Compound & Symmetry & System & Functional & Result & measured \\
\hline
Ta$_{2}$WB$_{2}$ & #127 & - & DFT-PBE & ρ 15.31 g/cm^3; energy above the convex hull of competing phases -17 meV atom⁻¹; cohesive energy 8.11 eV per atom; DOS at E$_{F}$ 0.21 per eV per atom & - \\
InTaS$_{3}$I & #11 & - & r2SCAN+rVV10 & ρ 5.74 g/cm^3; energy above the convex hull of competing phases 118 meV atom⁻¹; cohesive energy 4.45 eV per atom; DOS at E$_{F}$ 0.31 per eV per atom & - \\
K$_{2}$NaGaF$_{6}$ & #225 & - & DFT-PBE & ρ 3.18 g/cm^3; energy above the convex hull of competing phases -30 meV atom⁻¹; cohesive energy 4.06 eV per atom & - \\
BaCoF$_{4}$ & #36 & - & r2SCAN+U & ρ 5.04 g/cm^3; energy above the convex hull of competing phases -7 meV atom⁻¹ & density 4.98 g/cm³ (single crystal) \\
rock salt LiBr & - & treated as non-magnetic & r2SCAN+rVV10 & ρ 3.59 g/cm^3; cohesive energy 3.29 eV per atom & LiBr (Fm-3m): cohesive energy 622.48 kJ/mol (298.15 K, atomisation enthalpy at 298 K); LiBr (rock-salt, Fm-3m): density 3.46 g/cm³ \\
NaInP$_{2}$ & #4 & - & r2SCAN+rVV10 & ρ 3.30 g/cm^3; energy above the convex hull of competing phases 92 meV atom⁻¹; cohesive energy 3.06 eV per atom & - \\
Co$_{2}$Mn$_{2}$O$_{3}$S & #5 & - & DFT-r2SCAN & ρ 4.74 g/cm^3; energy above the convex hull of competing phases 124 meV atom⁻¹; cohesive energy 4.74 eV per atom & - \\
Mg5NiMnO8 & Immm & - & DFT-PBE & ρ 4.12 g/cm^3; energy above the convex hull of competing phases 194 meV atom⁻¹; cohesive energy 4.82 eV per atom; DOS at E$_{F}$ 0.09 per eV per atom & - \\
LiFeTiO$_{4}$ & #8 & - & r2SCAN+U & ρ 3.95 g/cm^3; energy above the convex hull of competing phases 96 meV atom⁻¹ & - \\
YZrAl$_{3}$C$_{4}$ & #186 & - & DFT-r2SCAN & ρ 4.51 g/cm^3; energy above the convex hull of competing phases 45 meV atom⁻¹; cohesive energy 6.19 eV per atom; DOS at E$_{F}$ 0.095 per eV per atom & - \\
LiPb2O2Br & Cm & - & r2SCAN+rVV10 & ρ 6.93 g/cm^3; energy above the convex hull of competing phases 24 meV atom⁻¹; cohesive energy 3.93 eV per atom & - \\
NaMnCrCl$_{6}$ & #146 & - & DFT-PBE & ρ 2.52 g/cm^3; energy above the convex hull of competing phases 21 meV atom⁻¹; cohesive energy 3.26 eV per atom & - \\
Sc2RuCu & Fm-3m & - & DFT-r2SCAN & ρ 6.39 g/cm^3; energy above the convex hull of competing phases 15 meV atom⁻¹; cohesive energy 5.04 eV per atom; DOS at E$_{F}$ 0.56 per eV per atom & - \\
Ac2NiO4 & I4/mmm & - & r2SCAN+U & ρ 9.38 g/cm^3; energy above the convex hull of competing phases -21 meV atom⁻¹ & - \\
cubic K$_{2}$PtBr$_{6}$ & - & - & r2SCAN+rVV10 & ρ 4.68 g/cm^3; energy above the convex hull of competing phases -88 meV atom⁻¹; cohesive energy 3.02 eV per atom & density 4.66 g/cm³ (297 K) \\
OsBr2Cl2 & P-31m & - & DFT-r2SCAN & ρ 4.80 g/cm^3; energy above the convex hull of competing phases 47 meV atom⁻¹; cohesive energy 3.06 eV per atom & - \\
W$_{2}$Mo$_{2}$ReC$_{5}$ & #5 & treated as non-magnetic & DFT-PBE & ρ 12.91 g/cm^3; cohesive energy 7.77 eV per atom; DOS at E$_{F}$ 0.15 per eV per atom & - \\
Zr4Pd3Sn4 & P-43m & - & DFT-r2SCAN & ρ 7.84 g/cm^3; energy above the convex hull of competing phases 110 meV atom⁻¹; cohesive energy 5.08 eV per atom; DOS at E$_{F}$ 0.17 per eV per atom & - \\
Pd2Se3S & P-3m1 & - & r2SCAN+rVV10 & ρ 6.90 g/cm^3; energy above the convex hull of competing phases 25 meV atom⁻¹; cohesive energy 3.65 eV per atom; DOS at E$_{F}$ 0.36 per eV per atom & - \\
BiCd$_{2}$O$_{2}$(AsO$_{4}$) & #36 & - & DFT-r2SCAN & ρ 7.09 g/cm^3; energy above the convex hull of competing phases -33 meV atom⁻¹; cohesive energy 3.84 eV per atom & - \\
Ti6Si2B & P-62m & - & DFT-r2SCAN & ρ 4.48 g/cm^3; energy above the convex hull of competing phases -20 meV atom⁻¹; cohesive energy 5.54 eV per atom; DOS at E$_{F}$ 0.52 per eV per atom & - \\
BaCuScS3 & Cmcm & - & DFT-PBE & ρ 4.39 g/cm^3; energy above the convex hull of competing phases -71 meV atom⁻¹; cohesive energy 4.77 eV per atom & - \\
PaAl$_{2}$ & #194 & - & DFT-r2SCAN & ρ 8.09 g/cm^3; energy above the convex hull of competing phases -76 meV atom⁻¹; cohesive energy 4.86 eV per atom; DOS at E$_{F}$ 0.99 per eV per atom & - \\
NiPtS$_{2}$ & #84 & - & DFT-r2SCAN & ρ 8.32 g/cm^3; energy above the convex hull of competing phases 41 meV atom⁻¹; cohesive energy 4.54 eV per atom & - \\